Within HSE06+D3(BJ), Hf2SnSe4Te2 (space group P3m1) is found to have a DOS within ~0.4 eV of E_F of 0.112 states/eV per atom.
V(Cd)⁰ (site 2 of 2) in Cd3SnS4 (space group P4/mmm) (32-atom cell) was studied in LDA, where its DOS within ~0.4 eV of E_F equals 0.212 states/eV per atom.
Within r²SCAN, MnCu4ZnAl2 (space group P4/mmm) is found to have a DOS within ~0.4 eV of E_F of 0.322 states/eV per atom, a near-E_F spin polarization of -18.25 % and a highest spin magnetic moment among all atomic sites of 3.637 μ_B.
hexagonal Laves phase TaV2 was studied in r²SCAN, where its DOS within ~0.4 eV of E_F equals 0.970 states/eV per atom.